Computed values

calcium carbonate(001) surface (P-1), 12.5 Å film by HISS -> EA 0.79 eV